Simulation summary

GFN1-xTB (tight binding) gives Pb2TeSe (Pmma) an energy of mixing from PbTe and PbSe in the Cmcm structure of 39.52 meV/atom.